First-principles data

Q: What does r²SCAN give for hexagonal KCr₃Se₃ [P6₃/m]?
A: The largest on-site spin moment (sphere-integrated) is 3.24 Bohr magnetons.

Q: What does r2SCAN+rVV10 give for trigonal NaPmMgBr₆ [P-31c]?
A: The VB1–VB2 splitting is 0.03 eV.

Q: What does r²SCAN give for SrIrSn5 [P4/mmm]?
A: The ρλ product along the least favorable axis is 26.2 ×10⁻¹⁶ Ω m².

Task: estimate the r²SCAN result for MgPtTeO6 [P42nm].
Answer: elastic stiffness C11 247 GPa, elastic stiffness C12 192 GPa, elastic stiffness C13 123 GPa, elastic stiffness C33 438 GPa, elastic stiffness C44 103 GPa and elastic stiffness C66 203 GPa

Task: estimate the r²SCAN result for tetragonal Ti₄CuAu [P4/mmm].
Answer: ⟨q_Bader⟩(Cu) -1.22 e and ⟨q_Bader⟩(Au) -1.31 e

Q: What does r²SCAN give for monoclinic Na₂Cr₂NpS₆ [C2/m]?
A: The enthalpy of formation is -1.4 eV per atom.

Task: estimate the r²SCAN result for monoclinic Sc₂V₄Si₃C₃ [C2/c].
Answer: ρλ product along the least favorable axis 28.7 ×10⁻¹⁶ Ω m²

Task: estimate the r2SCAN+rVV10 result for C7H14N4O3 [P-1].
Answer: VB1–VB2 splitting 0.01 eV

Q: What does r2SCAN+rVV10 give for orthorhombic La₄As₃S [Cmmm]?
A: The Re(ε) at 633 nm is 9.5 and the imaginary part of the dielectric function at 633 nm is 5.9.

Task: estimate the r²SCAN result for tetragonal V₅Mo₄Cr [P4/mmm] (remark: metallic, and in good metals electrons carry most of the heat).
Answer: bulk-to-shear modulus ratio 3.10, longitudinal sound velocity vL 5.94 km s⁻¹, transverse acoustic velocity 2.82 km s⁻¹, average sound velocity 3.17 km s⁻¹, θD 392 K and κ_min 1.1 W/mK

Task: estimate the r²SCAN result for monoclinic KFeCrS₃ [P2₁/m].
Answer: S 3p electron count per atom (filled states) 4.8 and centroid of the occupied S 3p PDOS (EF = 0) -3.58 eV

Q: What does HSE06 give for Na3Ca(CO3)(PO4) [P21/m]?
A: The calculated bandgap energy is 6.2 eV.

Q: What does r2SCAN+rVV10 give for orthorhombic FrTbZnSe₃ [Cmcm]?
A: The VB1–VB2 splitting is 0.05 eV.

Task: estimate the HSE06 result for monoclinic Rb₃CeAc₂O₆ [C2/m].
Answer: magnitude of the largest Ce magnetic moment within atomic spheres 0.94 Bohr magnetons

Task: estimate the r²SCAN result for orthorhombic Pt₆Cu₅Sn [Immm].
Answer: reflectivity at 450 nm 57 %, reflectivity at 550 nm 56 %, reflectivity at 633 nm 57 % and reflectivity at 650 nm 57 %

Q: What does r²SCAN give for tetragonal YZrPt₆ [P4/mmm]?
A: The Fermi-level density of states is 0.40 per eV per atom.

Task: estimate the r2SCAN+rVV10 result for monoclinic Rb₃PuBr₆ [P2₁/c].
Answer: magnetization M 0.5 μB/atom

Task: estimate the r²SCAN result for monoclinic Sc₂NiPdSb₂ [Pm].
Answer: Sb 5s electron count per atom (filled states) 1.6, occupied Sb 5s band center relative to the valence band maximum -10.34 eV, Sb 5p electron count per atom (filled states) 3.9 and occupied Sb 5p band center relative to the valence band maximum -3.60 eV

Q: What does r²SCAN give for hexagonal LiMg(NH₃)₂(BH₄)₃ [P6₃/m]?
A: The principal EFG component Vzz at the Li site is 0.00 ×10²¹ V/m², the principal EFG component Vzz at the Mg site is -3.19 ×10²¹ V/m², the EFG asymmetry (Mg) is 0.00, the Mg quadrupolar coupling constant CQ (absolute value) is 15.3 MHz, the highest NQR transition frequency for Mg is 4.60 MHz and the principal EFG component Vzz at the B site is 0.183 ×10²¹ V/m².

Task: estimate the r²SCAN result for tetragonal Mg₆GaAl [P4/mmm].
Answer: mean atomic volume 20 A^3/atom

Q: What does r²SCAN give for Ni3Ru2Pt4 [C2/m]?
A: The site-resolved magnetic moment (Ru) is 0.93 Bohr magnetons.

Task: estimate the r²SCAN result for tetragonal LiCaPdF₆ [P4₂nm].
Answer: ⟨q_Bader⟩(Li) 0.93 e, ⟨q_Bader⟩(Ca) 1.69 e, ⟨q_Bader⟩(Pd) 1.63 e and ⟨q_Bader⟩(F) -0.71 e

Task: estimate the r²SCAN result for hexagonal Hf₃RuAl₃Si₂ [P-62m].
Answer: principal EFG component Vzz at the Si site -1.89 ×10²¹ V/m² and EFG asymmetry (Si) 0.00

Q: What does r²SCAN give for CoPa2S6 [P21/c]?
A: The Curie temperature is 28 K, the magnetic ordering temperature in the mean-field approximation is 36 K, the ΘCW is 36 K, the magnon band width is 33 meV, the spin-wave stiffness constant D is 116 meV Å² and the A_exch is 0.26 pJ/m.

Task: estimate the r²SCAN result for orthorhombic LaSc₂Zr [Pmmm].
Answer: Fermi-level density of states 1.05 per eV per atom

Q: What does r2SCAN+rVV10 shifted to the HSE06 gap give for rhombohedral Na₄TbY₃Te₈ [R-3m]?
A: The ordinary-ray index of refraction at a wavelength of 589 nm is 3.03 and the index of refraction along c at a wavelength of 589 nm is 2.74.

Task: estimate the r²SCAN result for orthorhombic BaSrPdPt [Amm2].
Answer: unscreened plasma frequency 1.00 eV, rms electron group velocity at EF 3.53 ×10⁵ m/s, ρ0λ product 201 ×10⁻¹⁶ Ω m², ωp,min 0.59 eV, Drude plasma energy (maximum over directions) 1.48 eV and product of resistivity and electron mean free path along the most favourable axis 92.5 ×10⁻¹⁶ Ω m²

Q: What does r2SCAN+rVV10 give for monoclinic Na₂NdBiTe₄ [P2/m] (remark: 4f levels left out)?
A: The formation energy relative to the convex hull is 8 meV atom⁻¹, the theoretical density is 5.79 g/cc and the DFT+SOC formation energy is -1.066 eV per atom.

Task: estimate the r²SCAN result for Y3NiIr [C2/m].
Answer: elastic stiffness C44 30.4 GPa, elastic stiffness C55 18.6 GPa, elastic stiffness C66 26.4 GPa, elastic stiffness C15 12.8 GPa, elastic stiffness C25 6.8 GPa and elastic stiffness C35 -5.8 GPa

Task: estimate the r²SCAN result for monoclinic Al₄SnS₇ [Pc].
Answer: effective mass mn* for electrons 2° away from the a axis 0.44 m_0, electron effective mass along a direction 2° from the reciprocal axis c* 0.91 m_0 and electron effective mass along [010] 5.6 m_0

Q: What does r²SCAN give for orthorhombic Mg₅Pd₂Zn₅ [Immm]?
A: The elastic shear modulus is 34.4 GPa, the Young's modulus E is 89.6 GPa, the Poisson coefficient is 0.30, the theoretical density is 5.30 g/cc, the B is 74.4 GPa and the elastic anisotropy index Aᵁ is 1.1.

Task: estimate the r²SCAN result for KMo3Se3 [P63/m].
Answer: Mo quadrupolar coupling constant CQ (absolute value) 3.47 MHz, highest NQR transition frequency for Mo 0.962 MHz, principal EFG component Vzz at the Se site -9.16 ×10²¹ V/m² and EFG asymmetry (Se) 0.61